Computed values

## monoclinic hafnium(IV) oxide, carbon–nitrogen complex (C_O–N_O), q = +3, 3-coordinate O site, point group C1
r2SCAN results
length of the defect's C-N bond: 1.179 angstrom
total spin magnetic moment: 0 μB

## α-cristobalite SiO₂(101) with 4.9 Q³ silanols/nm², C atom (in a molecule with no bond to the surface; bonded to N and 3 C; one of 2 alike) of intact adsorbed SiH2(NHtBu)2, θ = 0.61 nm⁻²
r2SCAN+rVV10 results
length of the C–N bond: 1.49 angstrom
internuclear distance of the carbon-carbon bond: 1.53 angstrom
vertical offset Δz from the highest non-H atom of the pre-adsorption surface: 2.2 angstrom

## α-Al2O3 (R-3c), C on Al's site next to N on O's site, charge 0, C1 symmetry
PBEsol at r2SCAN's lattice results
length of the defect's C-N bond: 1.297 angstrom

## beta-trisilicon tetranitride, carbon–hafnium complex (C_Si–Hf_Si), defect charge -2, C1 point symmetry
PBEsol at r2SCAN's lattice results
defect bond length d_C-N (shortest): 1.312 angstrom